DFT results

## a-InGaZnO4 at a low density of 5.24 g/cm³, O vacancy holding two H (charge +1; as two H on metals; the missing O was bonded to 2 In and 2 Zn; nearest metals In at 2.0 Å, In at 2.2 Å, Zn at 2.2 Å, Zn at 2.3 Å and Ga at 3.4 Å)
HSE06 on r2SCAN geometries results
remark: not checked against measurements; a learned potential made the glass; this form is never the stable one in HSE06
overall ESR hyperfine broadening from In, Ga and H nuclei (standard deviation σ): 16.1 mT
RMS field spread σ_B of the whole In, Ga and H EPR hyperfine pattern about its center of gravity (largest single-nucleus contribution excluded): 8.7 mT
participation ratio P of the spin distribution (~170-atom cell, whole cell = 1): 0.048